Calculated properties

MgZr4InC2 [P-6m2, #187], Si substitutional on In, 1 in every 4 substituted
functional: SevenNet-0 (machine-learned potential)
substitutional energy: 0.24 eV

BaOsTeO6 [P312], neutral Ba interstitial, 27-atom cell
functional: DFT-r2SCAN
maximum change in position of a host atom: 0.473 Å

La2Ni2Sn [P4/mbm]
functional: PET-OMat-S (machine-learned potential)
Voigt–Reuss–Hill shear modulus: 20.80 GPa
modulus of elasticity (Hill average): 56.56 GPa
elastic tensor component C11: 83.22 GPa
elastic tensor component C12: 57.87 GPa
elastic tensor component C13: 58.90 GPa
elastic tensor component C33: 86.60 GPa

Ba2UCoO6 [Fm-3m, #225]
functional: DFT-HSE06
maximum local spin moment: 2.651 Bohr magnetons

In6GaP4As3 [P1], neutral Ga-on-P antisite (site 1 of 4), 28-atom cell
functional: DFT-r2SCAN
remark: doubtful
net magnetic moment of the simulation cell (spin only): 0.405 Bohr magnetons
maximum local spin moment: 0.049 Bohr magnetons

ZnSiPAs [I212121, #24], Ge substitutional on As, 1 in every 8 substituted
functional: DFT (LDA)
calculated widest gap in the density of states around EF: 0.817 eV
calculated energy gap between occupied and unoccupied states: 0.000 eV

SrO2 [C2/c]
functional: DFT-PBEsol
calculated energy band gap: 3.00 eV

Y2Sc4Ge3O2 [I4/mmm, #139], neutral O vacancy, simulation box of 33 atoms
functional: DFT-r2SCAN
mean radial displacement of the defect's first coordination shell (positive outward): 0.028 Å
maximum change in position of a host atom: 0.041 Å

Au2Zn2In [P4/mbm, #127], (100)-oriented surface, d_slab = 11.7 Å
functional: DFT-PBEsol
density of states within about 0.2 eV of the Fermi energy: 0.358 states/eV per atom

CsBr2 [C2/m, #12]
functional: DFT-HSE06
mean atomic volume: 48.3 Å3/atom

Ca5Mg [P4/mmm, #123], (110)-oriented surface, d_slab = 11.1 Å
functional: DFT-HSE06
E_vac − EF: 2.89 eV

Sr2Pd2Ga [Fdd2, #43], (100)-oriented surface, d_slab = 7.6 Å
functional: DFT-PBEsol
E_vac − EF: 3.01 eV